Calculated properties

Within r2SCAN+rVV10, the reaction SiH3(g) + H* → SiH4(g) (abstraction by a radical) at a surface C atom on H-terminated diamond(110) (1.07 nm² cell) is found to have a ZPE(TS) − ZPE(adsorbed state) of -0.17 eV, a ZPE correction to the transition state energy, referenced to the separated reactants of -0.14 eV, a ZPE correction to the adsorption energy of the unreacted adsorbed state of 0.03 eV and a ZPE correction to the reaction energy, separated reactants → separated products of -0.08 eV.

The reaction SiH3* + H* → SiH2* + H2(g) (elimination from an adsorbed fragment; the group's H leaves with the other site's H) at an atom of a step's edge and a top atom bonded to it (C-SiH3 and Si-H) on otherwise H-covered 4H-SiC(0001) with bilayer steps (2.62 nm² cell) was studied in r2SCAN+rVV10, where its ΔZPE of the activation barrier, relative to the path's initial state equals -0.13 eV and its ΔE_ZPE of the reaction, with the products at infinite separation equals -0.19 eV.

Within r2SCAN+rVV10, the reaction H(g) + H* → H2(g) (abstraction by a radical) at a surface N adatom on AlN(0001)-2×2, N adatom structure, H-covered (1.00 nm² cell) is found to have a ZPE(TS) − ZPE(adsorbed state) of -0.02 eV, a ZPE correction to the transition state energy, referenced to the separated reactants of -0.02 eV, a ZPE correction to the adsorption energy of the unreacted adsorbed state of 0.01 eV and a ZPE correction to the reaction energy, separated reactants → separated products of -0.04 eV.

Within r2SCAN+rVV10, the reaction GeCl3* + H* → GeCl2* + HCl(g) (elimination from an adsorbed fragment; the group's Cl leaves with the other site's H) at two bonded surface atoms (Ge-GeCl3 and Ge-H) on H-terminated Ge(110) except at the reaction site (1.36 nm² cell) is found to have a ZPE contribution to the activation energy of -0.05 eV and a ΔE_ZPE of the reaction, with the products at infinite separation of -0.07 eV.

The ligand transfer F* + AlCl(CH3)2 → Cl* + AlF(CH3)2, which hands Cl to a top In atom (originally bonded to 6 F; already with 1 Cl in place of as many F) on InF3(01-12) (1.17 nm² cell) was studied in r2SCAN+rVV10 (remark: other bonds change too), where its ΔE_ZPE for the barrier measured from the adsorbed state equals 0.00 eV, its ZPE correction to the transition-state energy (vs. separated reactants) equals 0.01 eV and its ZPE correction to the reaction energy (separated reactants → separated products) equals 0.00 eV.

The reaction Ga(CH3)3(g) + H* → Ga(CH3)2* + CH4(g) (exchange with a surface group; the two bonds swap partners) at a surface Si atom on H-covered Si(111) (1.15 nm² cell) was studied in r2SCAN+rVV10, where its ZPE(TS) − ZPE(adsorbed state) equals 0.00 eV, its ZPE correction to the transition state energy, referenced to the separated reactants equals 0.03 eV, its ZPE correction to the adsorption energy of the unreacted adsorbed state equals 0.03 eV and its ZPE correction to the reaction energy, separated reactants → separated products equals 0.08 eV.

The reaction Ga(CH3)3(g) → Ga(CH3)2* + CH3* (dissociative adsorption) at two atoms of one trimer (bare As and bare As) on clean InAs(111)B-2×2 (1.92 nm² cell) was studied in r2SCAN+rVV10, where its ZPE(TS) − ZPE(adsorbed state) equals 0.00 eV, its ZPE correction to the transition state energy, referenced to the separated reactants equals 0.03 eV and its ZPE correction to the adsorption energy of the unreacted adsorbed state equals 0.04 eV.

The etch step PF3(g) → F (on 2 Mo) + PF2 (near the surface, with no covalent bond to it) (PF3 breaking its P-F bond) on monolayer MoS2 with top-side S vacancies at one per 16 top S sites (1.40 nm² cell) was studied in r2SCAN+rVV10, where its zero-point vibrational energy (ZPVE) correction to the barrier height from the adsorbed state equals -0.04 eV, its zero-point energy correction to the TS energy with respect to the isolated reactants equals -0.03 eV, its zero-point energy correction to the adsorption energy prior to reaction equals 0.01 eV and its ΔE_ZPE for forming the product from the separated reactants equals -0.03 eV.

The etch step (*N)TiF3 + HCl(g) → *NH + TiClF3(g) (HCl breaking the last Ti-N back bond; once the site has reacted with 2 HF; Ti in place of the reacting Si atom; the site also has a dative bond to *NH; the site also has a dative bond to *NH2) on β-Si3N4(0001) surface with 6.0 NH2 groups and 6.0 NH groups per nm² (1.50 nm² cell) was studied in r2SCAN+rVV10 (remark: a proton is already shared or passed in the adsorbed state; the reference surface relaxed to a lower form), where its zero-point vibrational energy (ZPVE) correction to the barrier height from the adsorbed state equals -0.17 eV and its zero-point energy correction to the adsorption energy prior to reaction equals 0.18 eV.

Within r2SCAN+rVV10, the reaction NH2* + N2H4 → NHNH2* + NH3 (surface group's replacement) on amorphous Si2N2O with 1.7 NH2, 3.4 OH and 3.4 NH per nm² (1.18 nm² cell) (remark: one patch of a glass that a learned potential made) is found to have a ZPE contribution to E_a (from the adsorbed state) of -0.12 eV, a ZPE correction to the TS energy (relative to separated reactants) of 0.00 eV and a ZPE correction to the pre-reaction adsorption energy of 0.11 eV.

Within r2SCAN+rVV10, the reaction SiHCl3(g) → SiCl3* + H* (dissociative adsorption; SiCl3 goes to the Sn atom and H to the Ge atom) at neighbouring atoms of two dimers in one row (bare Ge and bare Sn) on clean Ge(001)-2×1 (2.56 nm² cell) is found to have a ZPE(TS) − ZPE(adsorbed state) of -0.08 eV, a ZPE correction to the transition state energy, referenced to the separated reactants of -0.07 eV, a ZPE correction to the adsorption energy of the unreacted adsorbed state of 0.01 eV and a difference in zero-point energy between the product and the separated reactants (product minus reactants) of -0.01 eV.

Within r2SCAN+rVV10, the reaction Zr(NEtMe)4 → Zr(NEtMe)3* + NEtMe* (dissociative adsorption) on uncovered TiN(100) surface (1.16 nm² cell) (remark: crowded by its periodic images; the saddle covers only a later part of the step) is found to have a ZPE(TS) − ZPE(adsorbed state) of 0.00 eV and a ZPE correction to the transition state energy, referenced to the separated reactants of 0.01 eV.

Within r2SCAN+rVV10, the reaction Ge-O-H* + SiMe3(NMe2) → Ge-O-SiMe3* + HNMe2 (next cycle's ligand exchange; following O-H* + GeCl4 → O-GeCl3* + HCl and then O-GeCl3* + H2O → O-GeCl2(OH)* + HCl and then O-GeCl2(OH)* + H2O → O-GeCl(OH)2* + HCl and then O-GeCl(OH)2* + H2O → O-Ge(OH)3* + HCl; the grafted Ge is bonded to one O of the surface) on α-cristobalite SiO2(101) with 4.9 single silanols per nm² (1.63 nm² cell) is found to have a ZPE contribution to E_a (from the adsorbed state) of 0.01 eV, a ZPE correction to the TS energy (relative to separated reactants) of 0.01 eV, a ZPE correction to the pre-reaction adsorption energy of 0.00 eV and a ZPE correction to the reaction energy from separated reactants to separated products of 0.03 eV.

The reaction O-H* + AlMe3 → O-AlMe2* + CH4 (first ligand exchange) on hydroxylated m-HfO2(-111) (2.3 terminal OH, 2.3 bridging OH and 2.3 H2O per nm²) (1.31 nm² cell) was studied in r2SCAN+rVV10 (remark: other bonds change too), where its ZPE(TS) − ZPE(adsorbed state) equals -0.10 eV and its ZPE correction to the adsorption energy of the unreacted adsorbed state equals 0.07 eV.

Within r2SCAN+rVV10, the ligand transfer F* + SiCl2(CH3)2 → Cl* + SiFCl(CH3)2, which hands Cl to a top Ga atom (originally bonded to 3 N and 3 F) on GaN(0001), with three F for every four top Ga atoms (1.40 nm² cell) (remark: other bonds change too; the polar slab has an unscreened field) is found to have a ΔE_ZPE for the barrier measured from the adsorbed state of -0.04 eV, a ZPE correction to the transition-state energy (vs. separated reactants) of -0.02 eV, a ZPE correction to the adsorption energy before reaction of 0.02 eV and a ZPE correction to the reaction energy (separated reactants → separated products) of -0.01 eV.

The ligand transfer F* + NbCl5 → Cl* + NbFCl4, which hands Cl to a top La atom (originally bonded to 9 F) on LaF3(0001) facet (1.33 nm² cell) was studied in r2SCAN+rVV10, where its ΔE_ZPE for the barrier measured from the adsorbed state equals 0.01 eV, its ZPE correction to the transition-state energy (vs. separated reactants) equals 0.04 eV, its ZPE correction to the adsorption energy before reaction equals 0.03 eV and its ZPE correction to the reaction energy (separated reactants → separated products) equals 0.01 eV.

Within r2SCAN+rVV10, the etch step F2(g) → F (on a further Ge and a further Ge) + F (on the site's neighbour Ge), with the surface's Ge-Ge parted (the first reaction of F2 near the Si-Ge back bond of (*Ge)(*GeF)(*Si)SiF) on Si0.5Ge0.5(100)-(2×1):F (one F per dimer atom) (near the site: one Ge that starts bonded to Si at 2.39, Ge at 2.44, Ge at 2.44 and Ge at 2.45 Å, 1.22 nm² cell) (remark: one random arrangement of the alloy) is found to have a zero-point vibrational energy (ZPVE) correction to the barrier height from the adsorbed state of -0.02 eV, a zero-point energy correction to the TS energy with respect to the isolated reactants of 0.00 eV, a zero-point energy correction to the adsorption energy prior to reaction of 0.02 eV and a ΔE_ZPE for forming the product from the separated reactants of 0.03 eV.

The reaction H2O → OH* + H* (dissociative adsorption) on Ag(111) clean surface (1.15 nm² cell) was studied in r2SCAN+rVV10, where its ZPE(TS) − ZPE(adsorbed state) equals -0.23 eV, its ZPE correction to the transition state energy, referenced to the separated reactants equals -0.18 eV, its ZPE correction to the adsorption energy of the unreacted adsorbed state equals 0.05 eV and its difference in zero-point energy between the product and the separated reactants (product minus reactants) equals -0.13 eV.

Within r2SCAN+rVV10, the reaction Zr(NMe2)4 → Zr(NMe2)3* + NMe2* (dissociative adsorption) on bare wz-ZnO(10-10) surface (1.34 nm² cell) (remark: crowded by its periodic images; the saddle covers only a later part of the step) is found to have a ZPE(TS) − ZPE(adsorbed state) of 0.00 eV and a ZPE correction to the transition state energy, referenced to the separated reactants of -0.03 eV.

The etch step PF3(g) → F (on 1 Ga) + PF2 (on 1 As) (PF3 breaking its P-F bond) on unpassivated GaAs(110) surface (1.35 nm² cell) was studied in r2SCAN+rVV10, where its zero-point vibrational energy (ZPVE) correction to the barrier height from the adsorbed state equals -0.04 eV, its zero-point energy correction to the TS energy with respect to the isolated reactants equals 0.00 eV, its zero-point energy correction to the adsorption energy prior to reaction equals 0.03 eV and its ΔE_ZPE for forming the product from the separated reactants equals 0.00 eV.

Within r2SCAN+rVV10, the ligand transfer F* + SiCl4 → Cl* + SiFCl3, which hands Cl to a top Zr atom (originally bonded to 5 F and 3 O; already with 2 Cl in place of as many F) on fluorine-terminated m-ZrO2(-111) with a F surface density of 18.0 nm⁻² (1.33 nm² cell) (remark: the saddle may be that of another motion; the starting surface has a lower form; the surface is metastable, as it has a lower form) is found to have a ΔE_ZPE for the barrier measured from the adsorbed state of 0.02 eV and a ZPE correction to the transition-state energy (vs. separated reactants) of 0.03 eV.